First-principles data

crystal & symmetry & functional & conduction-electron plasma energy [eV] \\
\hline
BaNdNbVO6 & P-421m & r²SCAN, from the optical spectrum & 1.94 \\